clean AlAs(110), reaction P (adatom) + As (top layer) → P (top layer) + As (adatom) (incorporation of an adatom), 1.36 nm² cell
functional: RPBE//r2SCAN+rVV10
remark: not checked against measurements
reaction energy for incorporation (negative = exothermic): -0.26 eV

adsorbate-free Si(001)-(2×1) strained biaxially by +1.5% in the surface plane, reaction Sb (adatom) + Si (top layer) → Sb (top layer) + Si (adatom) (incorporation of an adatom), in-plane supercell area 2.44 nm²
functional: RPBE//r2SCAN+rVV10
remark: not checked against measurements
reaction energy for incorporation (negative = exothermic): -0.11 eV

clean Si(001)-2×1, with its top layer of Sb, reaction Al (adatom) + Sb (top layer) → Al (top layer) + Sb (adatom) (incorporation of an adatom), A_cell = 2.36 nm²
functional: RPBE//r2SCAN+rVV10
remark: not checked against measurements
incorporation energy (negative if favourable): -0.03 eV

bare AlN(10-10) surface, reaction Si (adatom) + Al (top layer) → Si (top layer) + Al (adatom) (incorporation of an adatom), in-plane supercell area 1.23 nm²
functional: r2SCAN+rVV10
remark: not checked against measurements
reaction energy for incorporation (negative = exothermic): 0.05 eV

clean (110) surface of GaP, reaction Si (adatom) + Ga (top layer) → Si (top layer) + Ga (adatom) (incorporation of an adatom), A_cell = 1.25 nm²
functional: rev-vdW-DF2//r2SCAN+rVV10
remark: not checked against measurements
incorporation energy (negative if favourable): -1.07 eV

adsorbate-free Si(001)-(2×1) strained biaxially by −1.5% in the surface plane, reaction As (adatom) + Si (top layer) → As (top layer) + Si (adatom) (incorporation of an adatom), in-plane supercell area 2.29 nm²
functional: RPBE//r2SCAN+rVV10
remark: not checked against measurements
reaction energy for incorporation (negative = exothermic): -0.36 eV

bare GaAs(110) surface, reaction P (adatom) + As (top layer) → P (top layer) + As (adatom) (incorporation of an adatom), in-plane supercell area 1.35 nm²
functional: r2SCAN+rVV10
remark: not checked against measurements
reaction energy for incorporation (negative = exothermic): -0.15 eV

adsorbate-free Si(001)-(2×1) strained biaxially by +1.5% in the surface plane, reaction S (adatom) + Si (top layer) → S (top layer) + Si (adatom) (incorporation of an adatom), in-plane supercell area 2.44 nm²
functional: r2SCAN+rVV10
remark: not checked against measurements
reaction energy for incorporation (negative = exothermic): 0.85 eV

clean Si(001)-2×1, with its top layer of Ge, reaction In (adatom) + Ge (top layer) → In (top layer) + Ge (adatom) (incorporation of an adatom), 2.36 nm² cell
functional: HSE06-D3(BJ)//r2SCAN+rVV10
remark: not checked against measurements; its electronic state is in doubt
reaction energy for incorporation (negative = exothermic): 0.80 eV

clean Ge(001)-2×1, reaction N (adatom) + Ge (top layer) → N (top layer) + Ge (adatom) (incorporation of an adatom), 2.56 nm² cell
functional: r2SCAN+rVV10
remark: not checked against measurements; includes a rearrangement of the surface
reaction energy for incorporation (negative = exothermic): -0.13 eV

clean Ge(001) 2×1, reaction S (adatom) + Ge (top layer) → S (top layer) + Ge (adatom) (incorporation of an adatom), in-plane supercell area 2.56 nm²
functional: HSE06-D3(BJ)//r2SCAN+rVV10
remark: not checked against measurements
reaction energy for incorporation (negative = exothermic): 0.12 eV

clean Ge(001) 2×1, reaction Al (adatom) + Ge (top layer) → Al (top layer) + Ge (adatom) (incorporation of an adatom), in-plane supercell area 2.56 nm²
functional: HSE06-D3(BJ)//r2SCAN+rVV10
remark: not checked against measurements
reaction energy for incorporation (negative = exothermic): -0.15 eV

clean Ge(001) 2×1, reaction B (adatom) + Ge (top layer) → B (top layer) + Ge (adatom) (incorporation of an adatom), in-plane supercell area 2.56 nm²
functional: RPBE//r2SCAN+rVV10
remark: not checked against measurements; includes a rearrangement of the surface
reaction energy for incorporation (negative = exothermic): -0.98 eV

adsorbate-free Si(001)-(2×1) strained biaxially by +1.5% in the surface plane, reaction Sn (adatom) + Si (top layer) → Sn (top layer) + Si (adatom) (incorporation of an adatom), in-plane supercell area 2.44 nm²
functional: HSE06-D3(BJ)//r2SCAN+rVV10
remark: not checked against measurements
reaction energy for incorporation (negative = exothermic): 0.20 eV

bare InN(10-10) surface, reaction Be (adatom) + In (top layer) → Be (top layer) + In (adatom) (incorporation of an adatom), in-plane supercell area 1.61 nm²
functional: r2SCAN+rVV10
remark: not checked against measurements; a carrier lies partly on the slab's underside
reaction energy for incorporation (negative = exothermic): -1.50 eV

bare AlN(11-20) surface, reaction Sc (adatom) + Al (top layer) → Sc (top layer) + Al (adatom) (incorporation of an adatom), in-plane supercell area 1.07 nm²
functional: rev-vdW-DF2//r2SCAN+rVV10
remark: not checked against measurements; includes a rearrangement of the surface
reaction energy for incorporation (negative = exothermic): -1.44 eV

bare InN(10-10) surface, reaction Sc (adatom) + In (top layer) → Sc (top layer) + In (adatom) (incorporation of an adatom), in-plane supercell area 1.61 nm²
functional: RPBE//r2SCAN+rVV10
remark: not checked against measurements
reaction energy for incorporation (negative = exothermic): -1.77 eV

clean Si(001)-2×1, with its top layer of As, reaction P (adatom) + As (top layer) → P (top layer) + As (adatom) (incorporation of an adatom), 2.36 nm² cell
functional: HSE06-D3(BJ)//r2SCAN+rVV10
remark: not checked against measurements
reaction energy for incorporation (negative = exothermic): -0.24 eV

clean GaN(11-20), reaction Mg (adatom) + Ga (top layer) → Mg (top layer) + Ga (adatom) (incorporation of an adatom), 1.14 nm² cell
functional: RPBE//r2SCAN+rVV10
remark: not checked against measurements
reaction energy for incorporation (negative = exothermic): -0.87 eV

clean Ge(001) 2×1, reaction Sb (adatom) + Ge (top layer) → Sb (top layer) + Ge (adatom) (incorporation of an adatom), in-plane supercell area 2.56 nm²
functional: r2SCAN+rVV10
remark: not checked against measurements
reaction energy for incorporation (negative = exothermic): -0.26 eV

clean Si(001)-2×1, strained by +1.5% in its plane, reaction C (adatom) + Si (top layer) → C (top layer) + Si (adatom) (incorporation of an adatom), 2.44 nm² cell
functional: RPBE//r2SCAN+rVV10
remark: not checked against measurements; a bare dimer is flat rather than buckled in some state; on this stretched face a flat dimer may be lower
reaction energy for incorporation (negative = exothermic): -0.57 eV

clean Si(001)-2×1, strained by +1.5% in its plane, reaction Ge (adatom) + Si (top layer) → Ge (top layer) + Si (adatom) (incorporation of an adatom), 2.44 nm² cell
functional: HSE06-D3(BJ)//r2SCAN+rVV10
remark: not checked against measurements
reaction energy for incorporation (negative = exothermic): 0.04 eV

clean Si(001)-2×1, strained by −3.0% in its plane, reaction Ga (adatom) + Si (top layer) → Ga (top layer) + Si (adatom) (incorporation of an adatom), 2.22 nm² cell
functional: HSE06-D3(BJ)//r2SCAN+rVV10
remark: not checked against measurements
reaction energy for incorporation (negative = exothermic): 0.23 eV

bare AlN(11-20) surface, reaction Be (adatom) + Al (top layer) → Be (top layer) + Al (adatom) (incorporation of an adatom), in-plane supercell area 1.07 nm²
functional: r2SCAN+rVV10
remark: not checked against measurements
reaction energy for incorporation (negative = exothermic): -0.50 eV